Computed values

Si(110):H (1 H per top Si), etch step (*Si)(*SiH)2SiH + NH3(g) → (*Si)(*SiH)SiH(NH2) + *SiH2 (NH3 breaking the Si-Si chain bond), 1.25 nm² surface cell by rev-vdW-DF2//r²SCAN+rVV10 (remark: not checked against measurements) -> adsorption energy ΔE_ads of the unreacted species (more negative = more strongly bound) -0.16 eV, reaction energy from separated reactants to product 0.63 eV